MnZnS2 (Cm), -1.5% biaxial strain in the (010) plane / PET-OMat-S (machine-learned potential) / energy relative to the unstrained cell: 3.259 meV/atom / mean in-plane stress, positive in tension: -1.631 GPa